First-principles data

diamond cubic Si [Fd-3m], C on Si's site next to a vacancy of Si, charge -1, Cs symmetry by r2SCAN => average distance between the defect C and its 3 neighbouring Si atoms in a supercell of 64 lattice sites sampled at a single k-point 1.873 Å, net spin magnetic moment 1 Bohr magnetons